First-principles data

- Gd₃NbO₇ [P-1, #2]: DFT (r2SCAN) hole effective density of states (Nv) at 300 K 1.1e+20 per cm³, energy separation to the next valence band of the same spin 0.05 eV, energy separation between the spin-up and spin-down valence-band maxima 0.13 eV
- Mn4CrSe8 [R-3m]: DFT (r2SCAN) 3d orbital population per Mn atom (occupied states) 5.3, occupied Mn 3d band center relative to the Fermi level -3.75 eV, 3d orbital population per Cr atom (occupied states) 4.7, occupied Cr 3d band center relative to the Fermi level -2.71 eV, 4p orbital population per Se atom (occupied states) 4.6, occupied Se 4p band center relative to the Fermi level -3.35 eV